DFT results

Calculations on a (001)-oriented surface of orthorhombic PtCu₄ (space group Immm, No. 71) (13.0 Å thick film) with r²SCAN yield a surface formation energy of 1.95 J/m^2.

With GGA-PBEsol, we obtain for a (101̄1)-oriented surface of rhombohedral LuInO₃ (space group R3̄, No. 148) (9.2 Å thick film) a surface formation energy of 1.80 J/m^2.